α-cristobalite SiO2(101) with 4.9 single silanols per nm², band of the rock of CH2 bonded to C and O (the highest in wavenumber of 3 such; one mode per cell) at the reacting site after the step O-HfCl3* + glycol → O-HfCl2(OCH2CH2OH)* + HCl (earlier: HfCl4 binds at O-H and loses Cl as HCl), 1.6 nm² cell | DFT-PBEsol (remark: such values missed their lab check in r2SCAN+rVV10; another conformer than in r2SCAN+rVV10; the product may have lower forms) | harmonic wavenumber: 1093 cm-1